Simulation summary

formula	system	method	remark	result
(111) face of bare copper	ordered monolayer of the carboxylic acid C19H38O2 (R-COOH → RCOO* + ½ H2, R = octadecyl), coverage 4.55 molecules nm⁻², 1 per surface cell	rev-vdW-DF2	this kind of calculation missed its lab check; such changes were mostly too negative	change in work function after coating (Δφ) -1.14 eV
bare (111)-oriented Cu2O surface	ordered monolayer of the phosphonic acid C11H23O3P (R-PO(OH)2 → RPO3H* + H*, R = undec-10-enyl, H* on a surface anion), coverage 3.23 molecules nm⁻², 1 per surface cell	rev-vdW-DF2	this kind of calculation missed its lab check; such changes were mostly too negative; a non-stoichiometric surface may be more stable; includes a rearrangement of the surface	work function shift relative to the uncoated surface, from the vacuum potential step in the absence of band bending -0.69 eV
(110) face of bare tungsten	ordered monolayer of the thiol C6H5F9S (R-SH → RS* + ½ H2, R = 1H,1H,2H,2H-perfluorohexyl), coverage 2.36 molecules nm⁻², 1 per surface cell	BEEF-vdW on rev-vdW-DF2 geometries	this kind of calculation missed its lab check; such changes were mostly too negative	change in work function after coating (Δφ) -0.98 eV
pristine anatase TiO2(101)	ordered monolayer of the thiol C12H26S (R-SH → RS* + H*, R = dodecyl, H* on a surface anion), coverage 5.17 molecules nm⁻², 2 per surface cell	BEEF-vdW on rev-vdW-DF2 geometries	this kind of calculation missed its lab check; such changes were mostly too negative; protons moved, so the layer isn't quite the equation's product	work function shift relative to the uncoated surface, from the vacuum potential step in the absence of band bending -1.25 eV
(0001) face of bare ruthenium	ordered monolayer of the carboxylic acid C11H5F17O2 (R-COOH → RCOO* + ½ H2, R = 1H,1H,2H,2H-perfluorodecyl), coverage 2.27 molecules nm⁻², 1 per surface cell	optB88-vdW on rev-vdW-DF2 geometries	this kind of calculation missed its lab check; such changes were mostly too negative; noisy by about 0.05 eV	change in work function after coating (Δφ) -0.69 eV
Al2O3(0001) (α phase, clean surface)	ordered monolayer of the carboxylic acid C12H24O2 (R-COOH → RCOO* + H*, R = undecyl, H* on a surface anion), coverage 5.11 molecules nm⁻², 1 per surface cell	rev-vdW-DF2	this kind of calculation missed its lab check; such changes were mostly too negative	work function shift relative to the uncoated surface, from the vacuum potential step in the absence of band bending -0.39 eV
(110) face of bare molybdenum	ordered monolayer of the alkyne C12H5F17 (R-C≡CH → RCC* + ½ H2, R = 1H,1H,2H,2H-perfluorodecyl), coverage 2.86 molecules nm⁻², 1 per surface cell	BEEF-vdW on rev-vdW-DF2 geometries	this kind of calculation missed its lab check; such changes were mostly too negative	change in work function after coating (Δφ) 0.58 eV
pristine m-HfO2(-111)	ordered monolayer of the carboxylic acid C12H24O2 (R-COOH → RCOO* + H*, R = undecyl, H* on a surface anion), coverage 2.29 molecules nm⁻², 1 per surface cell	rev-vdW-DF2	this kind of calculation missed its lab check; such changes were mostly too negative	work function shift relative to the uncoated surface, from the vacuum potential step in the absence of band bending -1.46 eV
(0001) face of bare cobalt	ordered monolayer of the thiol C2H6S (R-SH → RS* + ½ H2, R = ethyl), coverage 5.44 molecules nm⁻², 2 per surface cell	BEEF-vdW on rev-vdW-DF2 geometries	this kind of calculation missed its lab check; such changes were mostly too negative	change in work function after coating (Δφ) -1.57 eV
bare TiN(100)	ordered monolayer of the carboxylic acid C9H18O2 (R-COOH → RCOO* + ½ H2, R = octyl), 3.2 molecules per nm², 2 per cell	rev-vdW-DF2	this kind of calculation missed its lab check; such changes were mostly too negative	change in work function after coating (Δφ) 0.16 eV
Ge(100)-(2×1), with one H on each dimer atom	ordered monolayer of the alkyne C6H10 (Ge-H* + R-C≡CH → Ge-CH=CHR*, R = butyl), 3.13 molecules per nm², 1 per cell	r2SCAN+rVV10 on rev-vdW-DF2 geometries	this kind of calculation missed its lab check; such changes were mostly too negative	work function shift relative to the uncoated surface, from the vacuum potential step in the absence of band bending -0.81 eV
bare monoclinic WO3(001)	ordered monolayer of the phosphonic acid C4H11O3P (R-PO(OH)2 → RPO3H* + H*, R = butyl, H* on a surface anion), 3.69 molecules per nm², 2 per cell	rev-vdW-DF2	this kind of calculation missed its lab check; such changes were mostly too negative; protons moved, so the layer isn't quite the equation's product	work function shift relative to the uncoated surface, from the vacuum potential step in the absence of band bending -1.86 eV
(111) face of bare silver	ordered monolayer of the thiol C8H18S (R-SH → RS* + ½ H2, R = octyl), coverage 5.56 molecules nm⁻², 2 per surface cell	BEEF-vdW on rev-vdW-DF2 geometries	this kind of calculation missed its lab check; without the metal adatoms that real thiolates bind; such changes were mostly too negative	change in work function after coating (Δφ) -0.69 eV
pristine m-ZrO2(-111)	ordered monolayer of the amine C8H19N (R-NH2 → RNH2*, R = octyl), coverage 2.25 molecules nm⁻², 1 per surface cell	optB88-vdW on rev-vdW-DF2 geometries	this kind of calculation missed its lab check; such changes were mostly too negative	work function shift relative to the uncoated surface, from the vacuum potential step in the absence of band bending -1.59 eV
(111) face of bare gold	ordered monolayer of the phosphonic acid C18H39O3P (R-PO(OH)2 → RPO3H* + ½ H2, R = octadecyl), coverage 3.92 molecules nm⁻², 2 per surface cell	BEEF-vdW on rev-vdW-DF2 geometries	this kind of calculation missed its lab check; such changes were mostly too negative; without the herringbone reconstruction	change in work function after coating (Δφ) -0.60 eV